Calculated properties

cubic copper nitride (No. 221) by r²SCAN => F_vib(50 K) 48 meV per atom, F_vib(100 K) 45 meV per atom, F_vib(200 K) 27 meV per atom, F_vib(298 K) 0.0 meV per atom, F_vib(600 K) -121 meV per atom, F_vib(1000 K) -338 meV per atom
double perovskite MoLa₂LiO₆ by r2SCAN+U => F_vib(50 K) 58 meV per atom, F_vib(100 K) 56 meV per atom, F_vib(200 K) 45 meV per atom, F_vib(298 K) 26 meV per atom, F_vib(600 K) -70 meV per atom, F_vib(1000 K) -254 meV per atom
tetragonal barium ditelluride (No. 140) by r2SCAN+rVV10 => F_vib(50 K) 14 meV per atom, F_vib(100 K) 5 meV per atom, F_vib(200 K) -30 meV per atom, F_vib(298 K) -76 meV per atom, F_vib(600 K) -262 meV per atom, F_vib(1000 K) -569 meV per atom
hexagonal SrSb (No. 189) by r2SCAN+rVV10 => F_vib(50 K) 18 meV per atom, F_vib(100 K) 10 meV per atom, F_vib(200 K) -19 meV per atom, F_vib(298 K) -60 meV per atom, F_vib(600 K) -230 meV per atom, F_vib(1000 K) -515 meV per atom
αII-vanadyl phosphate by r2SCAN+rVV10 => F_vib(50 K) 95 meV per atom, F_vib(100 K) 94 meV per atom, F_vib(200 K) 88 meV per atom, F_vib(298 K) 75 meV per atom, F_vib(600 K) 7 meV per atom, F_vib(1000 K) -134 meV per atom
Sr2Co(BO3)2 (C2/m) by r2SCAN+U => F_vib(50 K) 85 meV per atom, F_vib(100 K) 84 meV per atom, F_vib(200 K) 75 meV per atom, F_vib(298 K) 59 meV per atom, F_vib(600 K) -23 meV per atom, F_vib(1000 K) -183 meV per atom
tetragonal Co₂YB₂ (No. 139) by r²SCAN => F_vib(50 K) 65 meV per atom, F_vib(100 K) 64 meV per atom, F_vib(200 K) 56 meV per atom, F_vib(298 K) 40 meV per atom, F_vib(600 K) -45 meV per atom, F_vib(1000 K) -213 meV per atom
tetragonal VTaTiO₆ (No. 102) by r2SCAN+U => F_vib(50 K) 69 meV per atom, F_vib(100 K) 68 meV per atom, F_vib(200 K) 60 meV per atom, F_vib(298 K) 45 meV per atom, F_vib(600 K) -37 meV per atom, F_vib(1000 K) -200 meV per atom
BaGa2O4 (Cmc21) by r²SCAN => F_vib(50 K) 62 meV per atom, F_vib(100 K) 59 meV per atom, F_vib(200 K) 47 meV per atom, F_vib(298 K) 27 meV per atom, F_vib(600 K) -71 meV per atom, F_vib(1000 K) -257 meV per atom
orthorhombic In₂IrBa (No. 63) by r²SCAN => F_vib(50 K) 17 meV per atom, F_vib(100 K) 9 meV per atom, F_vib(200 K) -21 meV per atom, F_vib(298 K) -64 meV per atom, F_vib(600 K) -238 meV per atom, F_vib(1000 K) -529 meV per atom
monoclinic Ba₆Te₃SeS₂ (No. 12) by r2SCAN+rVV10 => F_vib(50 K) 17 meV per atom, F_vib(100 K) 10 meV per atom, F_vib(200 K) -20 meV per atom, F_vib(298 K) -62 meV per atom, F_vib(600 K) -235 meV per atom, F_vib(1000 K) -524 meV per atom
monoclinic SnCdCu₂Se₂S₂ (No. 5) by r²SCAN => F_vib(50 K) 29 meV per atom, F_vib(100 K) 23 meV per atom, F_vib(200 K) 1 meV per atom, F_vib(298 K) -33 meV per atom, F_vib(600 K) -178 meV per atom, F_vib(1000 K) -430 meV per atom
NaCaLaH6 (P3) by r²SCAN => F_vib(50 K) 113 meV per atom, F_vib(100 K) 111 meV per atom, F_vib(200 K) 104 meV per atom, F_vib(298 K) 91 meV per atom, F_vib(600 K) 26 meV per atom, F_vib(1000 K) -107 meV per atom
orthorhombic barium pyrophosphate (No. 62) by r²SCAN => F_vib(50 K) 83 meV per atom, F_vib(100 K) 80 meV per atom, F_vib(200 K) 69 meV per atom, F_vib(298 K) 50 meV per atom, F_vib(600 K) -39 meV per atom, F_vib(1000 K) -209 meV per atom
monoclinic Ga₂Cu₂TeSe₃ (No. 5) by r²SCAN => F_vib(50 K) 27 meV per atom, F_vib(100 K) 22 meV per atom, F_vib(200 K) -1 meV per atom, F_vib(298 K) -34 meV per atom, F_vib(600 K) -180 meV per atom, F_vib(1000 K) -433 meV per atom
tr6-calcium disilicide by r²SCAN => F_vib(50 K) 46 meV per atom, F_vib(100 K) 44 meV per atom, F_vib(200 K) 32 meV per atom, F_vib(298 K) 11 meV per atom, F_vib(600 K) -95 meV per atom, F_vib(1000 K) -294 meV per atom
ν-DyBO3 (P-1) by r²SCAN => F_vib(50 K) 94 meV per atom, F_vib(100 K) 93 meV per atom, F_vib(200 K) 84 meV per atom, F_vib(298 K) 70 meV per atom, F_vib(600 K) -6 meV per atom, F_vib(1000 K) -157 meV per atom
Cu3CrO6 (R-3) by r²SCAN => F_vib(50 K) 62 meV per atom, F_vib(100 K) 60 meV per atom, F_vib(200 K) 51 meV per atom, F_vib(298 K) 35 meV per atom, F_vib(600 K) -54 meV per atom, F_vib(1000 K) -227 meV per atom
monoclinic RhLiS₄ (No. 14) by r²SCAN => F_vib(50 K) 52 meV per atom, F_vib(100 K) 50 meV per atom, F_vib(200 K) 41 meV per atom, F_vib(298 K) 22 meV per atom, F_vib(600 K) -73 meV per atom, F_vib(1000 K) -258 meV per atom
trigonal Ti₆O (No. 163) by r²SCAN => F_vib(50 K) 48 meV per atom, F_vib(100 K) 46 meV per atom, F_vib(200 K) 35 meV per atom, F_vib(298 K) 15 meV per atom, F_vib(600 K) -87 meV per atom, F_vib(1000 K) -279 meV per atom
cubic Al₁₈Mo₂Mg₃ (No. 227) by r²SCAN => F_vib(50 K) 43 meV per atom, F_vib(100 K) 41 meV per atom, F_vib(200 K) 30 meV per atom, F_vib(298 K) 8 meV per atom, F_vib(600 K) -99 meV per atom, F_vib(1000 K) -300 meV per atom
tetragonal ZrHfC₂ (No. 123) by r²SCAN => F_vib(50 K) 68 meV per atom, F_vib(100 K) 67 meV per atom, F_vib(200 K) 59 meV per atom, F_vib(298 K) 43 meV per atom, F_vib(600 K) -39 meV per atom, F_vib(1000 K) -204 meV per atom
orthorhombic ZnSr₂S₃ (No. 62) by r²SCAN => F_vib(50 K) 31 meV per atom, F_vib(100 K) 28 meV per atom, F_vib(200 K) 9 meV per atom, F_vib(298 K) -21 meV per atom, F_vib(600 K) -154 meV per atom, F_vib(1000 K) -390 meV per atom
rock-salt indium phosphide by r²SCAN => F_vib(50 K) 26 meV per atom, F_vib(100 K) 21 meV per atom, F_vib(200 K) -1 meV per atom, F_vib(298 K) -35 meV per atom, F_vib(600 K) -181 meV per atom, F_vib(1000 K) -435 meV per atom